Computed values

r2SCAN shifted to the HSE06 gap run on CeTe2O6 in P21/c finished: long-wavelength index of refraction = 2.21, optical dielectric constant = 4.89, refractive index at 589 nm = 2.37, birefringence Δn at long wavelengths = 0.073, optical birefringence at 589 nm = 0.083, photon energy at which the direct absorption coefficient reaches 1 μm⁻¹ = 2.81 eV
r2SCAN+U shifted to the HSE06 gap run on FeCu3Li4O8 in R-3m finished: long-wavelength index of refraction = 2.47, optical dielectric constant = 6.12, refractive index at 589 nm = 2.83, birefringence Δn at long wavelengths = 0.205, optical birefringence at 589 nm = 0.289, photon energy at which the direct absorption coefficient reaches 1 μm⁻¹ = 2.42 eV
r2SCAN+rVV10 shifted to the HSE06 gap run on C16H16HgN2O8S2 in P-1 finished: long-wavelength index of refraction = 1.85, optical dielectric constant = 3.41, refractive index at 589 nm = 1.90, birefringence Δn at long wavelengths = 0.417, optical birefringence at 589 nm = 0.473, Abbe number (νd) = 20
r2SCAN shifted to the HSE06 gap run on SrB2O2(OH)4 in C2/c finished: long-wavelength index of refraction = 1.58, optical dielectric constant = 2.50, refractive index at 589 nm = 1.59, birefringence Δn at long wavelengths = 0.013, optical birefringence at 589 nm = 0.013, Abbe number (νd) = 87
r2SCAN+rVV10 shifted to the HSE06 gap run on C12H9Cl5FeN3P3 in P21/m finished: long-wavelength index of refraction = 1.79, optical dielectric constant = 3.21, refractive index at 589 nm = 1.83, birefringence Δn at long wavelengths = 0.159, optical birefringence at 589 nm = 0.198, Abbe number (νd) = 26
r2SCAN shifted to the HSE06 gap run on Be2BaGe2O7 in Pmn21 finished: long-wavelength index of refraction = 1.75, optical dielectric constant = 3.05, refractive index at 589 nm = 1.76, birefringence Δn at long wavelengths = 0.030, optical birefringence at 589 nm = 0.031, Abbe number (νd) = 59
r2SCAN+rVV10 shifted to the HSE06 gap run on GePS in Pnna finished: long-wavelength index of refraction = 2.76, optical dielectric constant = 7.60, refractive index at 589 nm = 2.99, birefringence Δn at long wavelengths = 0.146, optical birefringence at 589 nm = 0.173, photon energy at which the direct absorption coefficient reaches 1 μm⁻¹ = 2.69 eV
r2SCAN shifted to the HSE06 gap run on Ag2CuN4O12 in P-1 finished: long-wavelength index of refraction = 1.76, optical dielectric constant = 3.11, refractive index at 589 nm = 1.81, birefringence Δn at long wavelengths = 0.074, optical birefringence at 589 nm = 0.074, Abbe number (νd) = 20
r2SCAN shifted to the HSE06 gap with spin–orbit coupling run on BiLiGe2O6 in C2/c finished: long-wavelength index of refraction = 1.94, optical dielectric constant = 3.76, refractive index at 589 nm = 2.00, birefringence Δn at long wavelengths = 0.054, optical birefringence at 589 nm = 0.055, Abbe number (νd) = 21
r2SCAN+rVV10 shifted to the HSE06 gap run on thallium(III) iodate in R-3 finished: long-wavelength index of refraction = 2.10, optical dielectric constant = 4.42, refractive index at 589 nm = 2.18, birefringence Δn at long wavelengths = 0.100, optical birefringence at 589 nm = 0.124, Abbe number (νd) = 19
r2SCAN shifted to the HSE06 gap run on Ru3PaBa4O12 in Cm finished: long-wavelength index of refraction = 2.61, optical dielectric constant = 6.84, refractive index at 589 nm = 2.37, birefringence Δn at long wavelengths = 0.797, optical birefringence at 589 nm = 0.392, photon energy at which the direct absorption coefficient reaches 1 μm⁻¹ = 1.71 eV
r2SCAN+rVV10 shifted to the HSE06 gap run on Pu(HF2)F3 in C2/c finished: long-wavelength index of refraction = 1.54, optical dielectric constant = 2.36, refractive index at 589 nm = 1.55, birefringence Δn at long wavelengths = 0.119, optical birefringence at 589 nm = 0.126, Abbe number (νd) = 62
r2SCAN+U shifted to the HSE06 gap run on Cr2PaNpO8 in C2 finished: long-wavelength index of refraction = 2.28, optical dielectric constant = 5.18, refractive index at 589 nm = 2.36, birefringence Δn at long wavelengths = 0.255, optical birefringence at 589 nm = 0.293, Abbe number (νd) = 19
r2SCAN shifted to the HSE06 gap run on KHg2InF8 in P-1 finished: long-wavelength index of refraction = 1.61, optical dielectric constant = 2.60, refractive index at 589 nm = 1.63, birefringence Δn at long wavelengths = 0.073, optical birefringence at 589 nm = 0.078, Abbe number (νd) = 42
r2SCAN+rVV10 shifted to the HSE06 gap run on Na2FrP in Pmmn finished: long-wavelength index of refraction = 2.64, optical dielectric constant = 6.98, refractive index at 589 nm = 2.96, birefringence Δn at long wavelengths = 0.236, optical birefringence at 589 nm = 0.476, photon energy at which the direct absorption coefficient reaches 1 μm⁻¹ = 0.94 eV
r2SCAN shifted to the HSE06 gap run on Nb2CaLiO6F in I-4m2 finished: long-wavelength index of refraction = 1.94, optical dielectric constant = 3.78, refractive index at 589 nm = 1.99, birefringence Δn at long wavelengths = 0.003, optical birefringence at 589 nm = 0.019, Abbe number (νd) = 29